DFT results

When the gas-phase reaction NCCHO → HCO + CN is calculated with optB88-vdW//PBE0-D3(BJ) (remark: not checked against measurements), the ΔH_298K of reaction is 423.7 kJ/mol. We ran r²SCAN-D4//ωB97X-D3(BJ) on the gas-phase oxidative-addition pathway from MoCl₄ + Si₂H₆ to Mo(SiH₃)₂Cl₄ (remark: the same calculation in ωB97M-V missed its lab check on transition metals' reaction enthalpies) and found that its 298 K reaction enthalpy is 107.6 kJ/mol. When the gas-phase reaction Rh(EtCp)(C2H4)2 + NH3 → Rh(NH2)(C2H4)2 + EtCpH is calculated with ωB97M-V//PBE0-D3(BJ) (remark: not checked against measurements), the ΔH_298K for the reaction is 212.1 kJ/mol, the ΔG_r at 298 K and 1 bar is 198 kJ/mol, the ΔG_r at 500 K and 1 bar is 187 kJ/mol and the ΔG_r at 700 K and 1 bar is 175 kJ/mol. We ran ωB97M-V//PBE0-D3(BJ) on the gas-phase reaction SiH2(NEt2)2 → SiH(NEt2) + HNEt2 (remark: not checked against measurements) and found that its ΔH_298K for the reaction is 202.8 kJ/mol, its ΔG_r at 298 K and 1 bar is 149 kJ/mol, its ΔG_r at 500 K and 1 bar is 109 kJ/mol and its ΔG_r at 700 K and 1 bar is 70 kJ/mol. We ran CCSD(T)//ωB97X-D3(BJ) on the gas-phase protolysis ScBr3 + N2H4 → Sc(NH2NH)Br2 + HBr (remark: the same calculation in ωB97M-V missed its lab check on transition metals' reaction enthalpies) and found that its 298 K reaction enthalpy is 14.0 kJ/mol. We ran PBE0-D3(BJ) on the gas-phase reaction SiH3(SiMe3) → SiH2 + SiHMe3 and found that its ΔH_298K for the reaction is 243.8 kJ/mol and its reaction entropy at 298 K and 1 bar is 148 J/(mol K). We ran ωB97M(2)//PBE0-D3(BJ) on the gas-phase reaction Sn(OtBu)4 → Sn(OH)(OtBu)3 + Me2C=CH2 (remark: not checked against measurements) and found that its ΔH_298K for the reaction is 72.1 kJ/mol. We ran optB88-vdW//PBE0-D3(BJ) on the gas-phase reaction cyclo[C(CHCH2)CHCHCHCHCH] → cyclo[C(CCH2)CHCHCHCHCH] + H and found that its ΔH_298K of reaction is 410.8 kJ/mol. We ran r²SCAN-D4//PBE0-D3(BJ) on the gas-phase reaction CH3NHCHCH2 → CH3NH2 + C2H2 (remark: not checked against measurements) and found that its ΔH_298K of reaction is 180.0 kJ/mol. When the gas-phase oxidative addition of NH₃ to Ir(acac) giving IrH(acac)(NH₂) (acac: acetylacetonate) is calculated with CCSD(T)//ωB97X-D3(BJ) (remark: the same calculation in ωB97M-V missed its lab check on transition metals' reaction enthalpies), the 298 K reaction enthalpy is -230.2 kJ/mol. When the gas-phase reaction CH3NCNCH3 → CH3NCN + CH3 is calculated with PBE0-D3(BJ), the ΔH_298K of reaction is 292.8 kJ/mol and the reaction entropy at 298 K and 1 bar is 157 J/(mol K). We ran PBE0-D3(BJ) on the gas-phase reaction MoOI3 → MoI3 + O (remark: not checked against measurements) and found that its ΔH_298K of reaction is 578.1 kJ/mol and its reaction entropy at 298 K and 1 bar is 132 J/(mol K). When the gas-phase reaction InMe2(dmp) + NH3 → InMe2(NH2) + NMe2Pr (dmp: 3-dimethylaminopropyl) is calculated with PBE0-D3(BJ) (remark: not checked against measurements), the ΔH_298K for the reaction is 21.7 kJ/mol and the reaction entropy at 298 K and 1 bar is 60 J/(mol K). When the gas-phase abstraction reaction of H atoms with Al(CH₃)₂Cl to give Al(CH₃)₂ and HCl is calculated with r²SCAN-D4//ωB97X-D3(BJ), the 298 K reaction enthalpy is 80.3 kJ/mol. When the gas-phase reaction Y(OMe)3 + H2O → Y(OH)(OMe)2 + MeOH is calculated with CCSD(T)//PBE0-D3(BJ) (remark: not checked against measurements), the ΔH_298K for the reaction is 6.5 kJ/mol. When the gas-phase reaction MoOCl4 + SiH3OH → MoO(OSiH3)Cl3 + HCl (second reactant: a molecular model of a lone silanol, in its smallest model; surface modeled: silica) is calculated with CCSD(T)//ωB97X-D3(BJ) (remark: not checked against measurements), the 298 K reaction enthalpy is -24.9 kJ/mol. We ran ωB97M(2)//PBE0-D3(BJ) on the gas-phase reaction BH2(OtBu) → BH + tBuOH (remark: not checked against measurements) and found that its ΔH_298K for the reaction is 499.3 kJ/mol. When the gas-phase reaction HfBr4 + H2O → HfBr3(OH) + HBr is calculated with ωB97M-V//PBE0-D3(BJ) (remark: not checked against measurements), the ΔH_298K for the reaction is 5.6 kJ/mol, the ΔG_r at 298 K and 1 bar is -1 kJ/mol, the ΔG_r at 500 K and 1 bar is -7 kJ/mol and the ΔG_r at 700 K and 1 bar is -14 kJ/mol. When the reaction SnCl₄(g) + SiHCl₃(g) → Sn(SiCl₃)Cl₃(g) + HCl(g) is calculated with PW6B95-D3(BJ)//ωB97X-D3(BJ) (remark: not checked against measurements), the 298 K reaction enthalpy is 45.6 kJ/mol. We ran ωB97M-V//PBE0-D3(BJ) on the gas-phase reaction Mo(NMe2)6 → MoH(NMe2)5 + MeN=CH2 (remark: not checked against measurements) and found that its ΔH_298K for the reaction is 152.2 kJ/mol, its ΔG_r at 298 K and 1 bar is 84 kJ/mol, its ΔG_r at 500 K and 1 bar is 39 kJ/mol and its ΔG_r at 700 K and 1 bar is -5 kJ/mol. When the vapor-phase ligand metathesis of PtCl₂(CO)₂ with Zn(C₂H₅)₂ giving Pt(C₂H₅)Cl(CO)₂ and Zn(C₂H₅)Cl is calculated with ωB97M-V//ωB97X-D3(BJ) (remark: not checked against measurements), the 298 K reaction enthalpy is -111.7 kJ/mol, the reaction Gibbs energy Δ_rG at 100 °C and 1 bar is -111.6 kJ/mol, the reaction Gibbs energy Δ_rG at 200 °C and 1 bar is -111.5 kJ/mol, the reaction Gibbs energy Δ_rG at 300 °C and 1 bar is -111.4 kJ/mol and the reaction Gibbs energy Δ_rG at 400 °C and 1 bar is -111.2 kJ/mol. We ran CCSD(T)//ωB97X-D3(BJ) on the gas-phase reaction HfCl4 + C6H5OH → Hf(OC6H5)Cl3 + HCl (second reactant: a molecular model of a phenolic hydroxyl; surface modeled: an oxidised carbon mask, or a resist) (remark: not checked against measurements) and found that its 298 K reaction enthalpy is -4.7 kJ/mol. We ran r²SCAN-D4//PBE0-D3(BJ) on the gas-phase reaction V(iPr)4 → VH(iPr)3 + propene (remark: not checked against measurements) and found that its ΔH_298K for the reaction is 115.6 kJ/mol. We ran ωB97M-V//PBE0-D3(BJ) on the gas-phase reaction V(NEtMe)4 + H2O → V(NEtMe)3(OH) + HNEtMe (remark: not checked against measurements) and found that its ΔH_298K for the reaction is -31.1 kJ/mol, its ΔG_r at 298 K and 1 bar is -43 kJ/mol, its ΔG_r at 500 K and 1 bar is -52 kJ/mol and its ΔG_r at 700 K and 1 bar is -62 kJ/mol. When the gas-phase oxidative-addition pathway from RuCl₄ + NH₃ to RuH(NH₂)Cl₄ is calculated with PW6B95-D3(BJ)//ωB97X-D3(BJ) (remark: the same calculation in ωB97M-V missed its lab check on transition metals' reaction enthalpies; a ground state's spin is unsure; spin-contaminated; a species has a lower, rearranged form; a species is a high-lying triplet, not what would really form), the 298 K reaction enthalpy is 164.8 kJ/mol. We ran rev-vdW-DF2//PBE0-D3(BJ) on the gas-phase reaction CH3C(CH2)NCCH2 → CH2CCH2 + CH2CNH (remark: not checked against measurements) and found that its ΔH_298K of reaction is 133.2 kJ/mol. We ran optB88-vdW//PBE0-D3(BJ) on the gas-phase reaction Ta((CH3)3CN)(N(CH3)2)3 → TaH((CH3)3CN)(N(CH3)2)2 + CH3NCH2 (remark: not checked against measurements) and found that its ΔH_298K of reaction is 176.2 kJ/mol. We ran PBE0-D3(BJ) on the gas-phase reaction InH2(NEtMe) → InH + HNEtMe (remark: not checked against measurements) and found that its ΔH_298K for the reaction is 21.1 kJ/mol and its reaction entropy at 298 K and 1 bar is 146 J/(mol K). We ran CCSD(T)//PBE0-D3(BJ) on the gas-phase reaction As(NHtBu)3 → As(NH2)(NHtBu)2 + Me2C=CH2 (remark: not checked against measurements) and found that its ΔH_298K for the reaction is 69.7 kJ/mol. We ran r²SCAN-D4//PBE0-D3(BJ) on the gas-phase reaction SiCl3(NHEt) → SiHCl3 + HN=CHMe (remark: not checked against measurements) and found that its ΔH_298K for the reaction is 165.9 kJ/mol. When the gas-phase reaction AlFI2 → AlI2 + F is calculated with r²SCAN-D4//PBE0-D3(BJ) (remark: not checked against measurements), the ΔH_298K of reaction is 610.5 kJ/mol. We ran ωB97M-V//ωB97X-D3(BJ) on the gas-phase reaction MoOCl4 + Si(CH3)(OSiH3)3 → MoO(CH3)Cl3 + SiCl(OSiH3)3 (second reactant: a molecular model of a methyl; surface modeled: a low-k organosilicate) (remark: not checked against measurements) and found that its 298 K reaction enthalpy is -11.1 kJ/mol, its reaction Gibbs energy Δ_rG at 100 °C and 1 bar is -23.6 kJ/mol, its reaction Gibbs energy Δ_rG at 200 °C and 1 bar is -26.3 kJ/mol, its reaction Gibbs energy Δ_rG at 300 °C and 1 bar is -28.8 kJ/mol and its reaction Gibbs energy Δ_rG at 400 °C and 1 bar is -31.1 kJ/mol.